Simulation summary

formula	symmetry	case	theory	remark	result
Hf	P63/mmc	under [10-10] uniaxial tensile stress	RPBE	the same calculation in r2SCAN missed its lab check; in r2SCAN an instability sets in before the peak	ideal tensile strength (first maximum of the true stress) 11.9 GPa
alpha-Al2O3	R-3c	(C_Al + Zn_Al) complex, charge -1, spin 1/2, about C1 symmetry, nucleus: Al with 6 O at 1.75 to 2.12 Å, 3.09 Å from the atom with the most spin	HSE06	the isotropic part lacks core polarization	²⁷Al Fermi contact coupling A_iso 16.7 MHz; b(²⁷Al) = (A∥ − A_iso)/2 1.53 MHz
N at the Σ7 (111) twist grain boundary in fcc Cu	-	interstitial, 2.58 solute atoms per nm²	r²SCAN	-	shortest N–Cu interatomic distance 1.94 Å; QTAIM (Bader) atomic charge of the N solute -1.22 e; solute-induced expansion normal to the boundary (relative to the clean boundary) 0.10 Å
CuI	F-43m	shear plane (111), shear direction [11-2], remaining stresses zero	r²SCAN	this method missed its lab check; another distortion may set in much earlier	theoretical shear strength at the first true-stress peak 2.35 GPa; normalized ideal shear strength τ_max/G 0.204
decomposition of SiH3CH3* to CH3* + SiH3* on the (100) face of CoSi terminated by both cobalt and silicon and carrying 20.5 Co adatoms per square nanometer	-	surface cell area 1.17 nm²	RPBE//rev-vdW-DF2	an adsorbed state may be short-lived; the path may rise further; only an estimate, as no saddle converged; further bonds break past the saddle	reverse activation barrier from the separately adsorbed products 0.60 eV
CH3Cl on Al/Cu-terminated η2-CuAl(001) (axis setting b < c < a)	-	-	detailed balance with unit sticking on r²SCAN+rVV10//rev-vdW-DF2	the same calculation in rev-vdW-DF2 missed its lab check on binding energies	log10(k_des/s⁻¹) at 200 °C 10.2; log10(k_des/s⁻¹) at 300 °C 10.9; log10(k_des/s⁻¹) at 400 °C 11.4
Ni2Al3	P-3m1	Si dissolved, chemical-potential range limited by precipitation of the pure elements or by vacancies forming spontaneously, without other compounds as competing phases	optB86b-vdW on r²SCAN geometries	the same calculation in r2SCAN missed its lab check	Ni-rich equilibrium activation enthalpy of diffusion via V_Al, with its most stable site as the zero of energy 2.77 eV; equilibrium Ea for Al-vacancy-assisted diffusion from the ground-state site, Al-rich 3.80 eV
amorphous In-Ga-O with In:Ga = 1:5	-	O atom (neighbours Ga at 1.96 Å (which has 4 O), Ga at 1.97 Å (4 O), In at 2.18 Å (5 O), In at 2.38 Å (6 O); 2.25 Å from the defect) at an O vacancy (charge +2; the missing O was bonded to 1 In and 2 Ga; nearest metals Ga at 2.1 Å, In at 2.3 Å, Ga at 3.1 Å, Ga at 3.5 Å and In at 3.6 Å)	LAK with a full core hole on r²SCAN geometries	such values missed their lab check; a learned potential made the glass	O K-edge XAS onset shift vs. the same atom in the defect-free structure 0.36 eV; centre-of-gravity shift of the O K-edge absorption spectrum with respect to the same atom in the defect-free cell -0.01 eV
diamond(001)-2x1, H-covered except at the site	-	reaction H(g) + CH3* → CH4(g) (abstraction by a radical) at a surface C atom, co-adsorbed H on an adjacent C, slab supercell with 1.01 nm² surface area per side	transition-state theory on r²SCAN+rVV10	this method missed its lab check on barriers	log10(rate/s⁻¹) per free site from the gas at 1 Torr, 700 °C -0.4; log10(rate/s⁻¹) per free site from the gas at 1 Torr, 900 °C 0.7; log10(rate/s⁻¹) per free site from the gas at 1 Torr, 1100 °C 1.4
gaseous GaMe3	-	name: trimethylgallium (TMGa)	G0W0@ωB97X-D3(BJ)//ωB97X-D3(BJ)	not checked against measurements	vertical ionization energy from occupied level 2 (counted from the HOMO, degenerate levels as one) 13.6 eV; vertical ionization energy from occupied level 3 (counted from the HOMO, degenerate levels as one) 13.9 eV; vertical ionization energy from occupied level 4 (counted from the HOMO, degenerate levels as one) 21.6 eV; vertical ionization energy from occupied level 5 (counted from the HOMO, degenerate levels as one) 22.1 eV; vertical ionization energy from occupied level 6 (counted from the HOMO, degenerate levels as one) 25.4 eV
chlorine-passivated Si0.5Ge0.5(100)-2×1 surface with a single Cl bonded to every dimer atom	-	etch step (*Ge)2(*GeCl)SiCl + Cl2(g) → (*Ge)(*GeCl)SiCl2 + *GeCl (Cl2 breaking the Si-Ge back bond), 1.22 nm² slab cell, reaction at the Si with starting bonds of 2.04 Å to Cl and 2.38, 2.39 and 2.46 Å to Ge, of which the 2.39 Å one is cleaved	HSE06-D3(BJ)//r²SCAN+rVV10	its k-points omit Γ, so the gap may be too wide; one random arrangement of the alloy	calculated electronic band gap of the thin slab prior to the step, with surface states included 1.89 eV; slab valence band maximum (VBM) including surface states, relative to vacuum, before reaction -6.60 eV; E_LUMO (slab, before reaction, vs. vacuum) -4.70 eV; calculated thin-slab band gap including surface states after the reaction step and removal of any gaseous product 1.97 eV; top of the slab's occupied states relative to vacuum at the end of the step, with any evolved gas removed -6.62 eV; vacuum-aligned lowest unoccupied level of the product slab, free of gaseous products -4.65 eV
amorphous InGaZnO4 (cooled at 3 K/ps)	-	O atom (neighbours Ga at 1.84 Å (which has 4 O), Zn at 1.95 Å (4 O), In at 2.12 Å (5 O)), defect-free, quenched sample 7, 1 eV broadening, energy scale calibrated to ZnO's measured peak	r²SCAN with half a core hole	such values missed their lab check; a learned potential made the glass	E_onset (O K-edge, σ = 0.25 Mb) 531.69 eV; spectral centroid Ec of the oxygen K-edge absorption in the range 528 to 548 eV 538.95 eV; location of the 1st of 2 maxima in the O K-edge absorption cross-section 535.8 eV; O K-edge NEXAFS peak energy (2nd peak out of 2) 538.9 eV
glassy In2O3	-	O atom (bonded to 3 In; to 4 In without the defect; 2.60 Å from the defect) at two interstitial H from a split H2 (charge 0; as one H on metal and a hydroxyl; the metals nearest to either H are In at 1.7 Å, In at 2.7 Å, In at 2.8 Å, In at 2.9 Å and In at 3.2 Å)	r²SCAN	not checked against measurements; a learned potential made the glass; includes a lasting rearrangement of the glass; with the core hole its sign may differ	initial-state O 1s core-level binding energy shift relative to the O average in the defect-free film -0.16 eV; O 1s binding energy shift in the initial-state approximation, relative to the same atom without the defect -0.21 eV
pristine W(110)	-	surface W atom (bonded to 10 W, and to C and Al of the adsorbate; 0.1 Å above the adsorbate-free surface's top heavy atom) beside intact adsorbed AlMe2Cl, surface concentration Γ = 0.88 nm⁻²	RPBE ΔSCF on r²SCAN+rVV10 geometries	its lab check passed, but had no case like this; at best metastable, as a reacted form is lower	BE(W 4f7/2) relative to the Fermi edge with single-line experimental calibration 31.31 eV; W 4f7/2 core-level shift with respect to the substrate line -0.08 eV
amorphous In-Ga-O with In:Ga = 2:1	-	In atom (bonded to 6 O at 2.11 to 2.39 Å), quenched, defect-free, sample ID 5	r²SCAN	such values missed their lab check, which had only other elements; a learned potential made the glass	C_Q(¹¹⁵In) -160 MHz; η (EFG) 0.84
pristine Ru(0001)	-	C atom (bonded to 3 H and Si; one of 3 alike) of intact adsorbed SiMe3(NMe2), surface concentration Γ = 0.99 nm⁻²	RPBE ΔSCF on r²SCAN+rVV10 geometries	not checked against measurements; the hole is probably overscreened in this small cell; a charge-transfer final state, so the main line may lie higher	core-level C 1s binding-energy shift (relative to C bonded to 3 H and Si in gaseous SiMe3(NMe2), after adding the adsorbate-free surface's work function) 0.25 eV
Ga dangling bond with N_3 back-bonding and an added H, near the Si3N4/Al0.25Ga0.75N interface on the polar faces	-	within Al0.25Ga0.75N at 0.6 Å from interface 1, formed by Si3N4 and the metal-polar (0001) surface of Al0.25Ga0.75N	r²SCAN	one site in one model; this method missed its lab check	Ga–H interatomic distance, q = 0 1.605 Å; ν̃_harm(Ga-H), charge state 0 1693 cm^-1; Ga-H stretch wavenumber with anharmonic correction, charge 0 1630 cm^-1; harmonic Ga-D stretch wavenumber at charge state 0 1206 cm^-1; anharmonic Ga-D stretch wavenumber at charge state 0 1174 cm^-1
one N atom replacing one O atom in amorphous Ga-Zn oxide (Ga:Zn atomic ratio 1:1)	-	EF at the CBM, chemical potentials referenced to ½N2 and ½O2	r²SCAN	a learned potential made the glass; not checked against measurements, and a related check on crystals missed; a single hole may be bound too weakly	std. dev. of formation energy over sites, q = 0 0.16 eV
orthorhombic Sb2Se3	Pnma	Sr_Sb center, 4c Wyckoff site, 6 Se neighbors at an average of 2.95 Å, chemical potentials referenced to the elemental phases (Δμi = 0)	r²SCAN+rVV10 with HSE06 band edges	not checked against measurements	formation energy (EF = Eg/2) -3.88 eV; ground-state defect charge for EF − EV = Eg/2 -1 e
LiF	Fm-3m	cleavage on the (100) plane, cut between atomic planes 1.99 Å apart, with Li and F outermost on both sides	r²SCAN	not checked against measurements; may be a few % off, from the grid	σ_max of the rigid traction–separation curve 8.89 GPa; critical opening δc at peak cohesive stress 0.45 Å
the gas-phase dissociative ionization e⁻ + VCl3(NHtBu) → VCl2(NHtBu)⁺ + Cl + 2 e⁻	-	-	ωB97M-V//ωB97X-D3(BJ)	not checked against measurements	reaction threshold energy from thermochemistry at 0 K 11.26 eV
gas-phase dissociative ionization e⁻ + NbCl5(NHMe2) → NbCl4(NHMe2) + Cl⁺ + 2 e⁻	-	-	r²SCAN-D4//ωB97X-D3(BJ)	not checked against measurements	reaction threshold energy from thermochemistry at 0 K 16.16 eV
inward diffusion of F at the Si-terminated C54-TiSi2(111) surface	-	axes a < b < c, 1.5 F atoms/nm², from its most stable site up to 2.15 Å deep to that 2.15 to 4.3 Å deep	rev-vdW-DF2	not checked against measurements; the clean surface is partly reconstructed; a lower route may have been missed; not the effective barrier, as the route passes a lower minimum that would trap the atom	energy of the saddle point relative to the starting site, without zero-point energy 0.69 eV
HfZrO4	Pc	(C_O + Mg_Hf) complex, polar orthorhombic phase, Hf and Zr in alternate (001) planes, charge -2, on the O site with 2 Hf at 2.04 to 2.14 Å and 1 Zr at 2.17 Å, atom: C with 1 O at 1.53 Å, 2 Zr at 2.13 to 2.47 Å, 1 Hf at 2.18 Å and 1 Mg at 2.21 Å, part of the defect	r²SCAN	-	C Bader charge q (ground state) -1.00 e
HfSiO4	I41/amd	Cu_Hf center, charge -1, spin 1, about C2v symmetry, nucleus: O with 1 Si at 1.63 Å, 1 Cu at 2.00 Å and 1 Hf at 2.14 Å, 2.0 Å from the atom with the most spin, mean of 2 alike	r²SCAN on HSE06 geometries	in a test radical the isotropic part was over 25% off the all-electron value	¹⁷O Fermi contact term -32.8 MHz; A_dip(¹⁷O) (A∥ = A_iso + 2A_dip) -19.5 MHz
AlI3 on Al/Rh-terminated RhAl(110) in the presence of preadsorbed chlorine (5.9 × 10¹⁴ atoms/cm²)	-	surface cell area 1.01 nm²	rev-vdW-DF2	an adsorbate has partly split; a ligand has nearly left the adsorbed molecule	q_Bader(ads) 0.81 e; adsorption-induced work function change 0.03 eV; highest harmonic wavenumber of the adsorbate 360 cm^-1
glassy Ga2O3	-	Ga atom (bonded to 4 O; 3.17 Å from the defect) at interstitial H (charge -1; as H on metal; nearest metals Ga at 1.7 Å, Ga at 1.9 Å, Ga at 2.8 Å, Ga at 3.2 Å and Ga at 3.3 Å)	LAK on r²SCAN geometries	such values missed their lab check; a learned potential made the glass; usually not the lowest form at this charge	⁷¹Ga quadrupolar coupling constant C_Q 20.3 MHz
CH3C(CH)N adsorbed on the NiSi (010) facet terminated by nickel and silicon (b axis shortest, c axis longest)	-	-	r²SCAN+rVV10//rev-vdW-DF2	the same calculation in rev-vdW-DF2 missed its lab check	E_form (ref. CH4(g), NH3(g), H2(g)) 2.69 eV
β-Ga2O3 (C2/m) with Re on 4.17% of the Ga sites (1.6×10²¹ cm⁻³)	-	periodic array of neutral dopants, site beside 6 O, at the undoped r2SCAN lattice, site symmetry m	r²SCAN	not checked against measurements	mean stress-free linear lattice strain 0.390 %; lattice strain along a if the cell were freed 0.278 %; relaxed-cell strain along b 0.676 %; relaxed-cell strain normal to the ab plane 0.217 %; linear lattice strain per unit dopant concentration 2.46 Å3; calculated energy gap change attributable purely to doping-induced lattice strain -0.090 eV
dissociation of adsorbed BH2OC(CH3)(CHC(CH3)(O)) into acac* and BH2* on Mo(110)	-	acac: acetylacetonate	harmonic transition-state theory on r²SCAN+rVV10//rev-vdW-DF2	the same calculation in rev-vdW-DF2 missed its lab check on barriers; a lower, chelated state may have been missed	log10 of the rate constant of the forward reaction in s⁻¹ at 200 °C 8.8; log10 of the rate constant of the forward reaction in s⁻¹ at 300 °C 9.7; log10 of the rate constant of the forward reaction in s⁻¹ at 400 °C 10.3
clean β2(2×4)-reconstructed InAs(001)	-	reaction H2O(g) → OH* + H* (dissociative adsorption; OH goes to the In atom and H to the As atom) at a threefold atom at the trench's edge and the dimer atom that it bears (bare In and bare As), 2.96 nm² surface cell	HSE06-D3(BJ)//r²SCAN+rVV10	r2SCAN+rVV10 missed its lab check on barriers	surface reaction barrier from the adsorbed reactant, E_act 1.46 eV; transition-state energy relative to the separated reactants 0.69 eV; reverse activation energy 0.82 eV
GaN	-	(As_N + Fe_Ga) complex, charge +1, spin 2, about C3v symmetry, nucleus: Ga with 4 N at 1.94 to 1.95 Å, 3.25 Å from the atom with the most spin, mean of 6 alike	HSE06	may be spin-contaminated; the isotropic part lacks core polarization	⁶⁹Ga principal hyperfine coupling constant (smallest in magnitude) 8.44 MHz; middle principal value of A(⁶⁹Ga) by magnitude 9.19 MHz; ⁶⁹Ga principal hyperfine coupling constant (largest in magnitude) 13.2 MHz